DFT results

## Na4Au2I5Cl in C2/m
DFT (r2SCAN) results
directional harmonic mean hole mass ⟨1/m<sub>h</sub>*⟩⁻¹: 0.692 m₀

## CrAs (chromium arsenide) in I4<sub>1</sub>md, on the lattice of VAs
DFT-PBEsol results
reflectivity R(λ = 589 nm): 43.70 %
refractive index at 193 nm: 1.298
Im(ñ) at 193 nm: 2.685

## Nb<sub>4</sub>Cu<sub>3</sub> in P6/mmm
DFT (r2SCAN) results
N(E) within ~0.2 eV of E<sub>F</sub>: 0.849 states/eV per atom
G<sub>VRH</sub>: 72.71 GPa
aggregate Young's modulus Y (VRH): 192.4 GPa
C11: 272.0 GPa
C12: 160.3 GPa
C13: 100.4 GPa

## Sb<sub>2</sub>CrO<sub>2</sub>S<sub>3</sub> in I4/mmm, spins alternating (110) planes
hybrid DFT (HSE06) results
theoretical band-gap energy: 0.0 eV

## NaLiScSbS<sub>4</sub> in P2/m
DFT (r2SCAN) results
m<sub>e</sub>*: 0.82 m₀

## C<sub>4</sub>H<sub>8</sub>N<sub>3</sub>O<sub>4</sub>As in P1
DFT (r2SCAN) results
remark: doubtful: it includes the strain energy of another functional's geometry
E<sub>f</sub>: -0.5 eV/atom

## Ba<sub>2</sub>YAuO<sub>6</sub> in P4/mmm, P4/mmm order with 33% unlike pairs
TASK results
N(E) within ~0.4 eV of E<sub>F</sub>: 0.718 states/eV per atom

## Zr<sub>6</sub>Cr in R-3
PET-OMat-S (machine-learned potential) results
remark: without LO-TO splitting
ω<sub>max</sub>(Γ): 180 cm^-1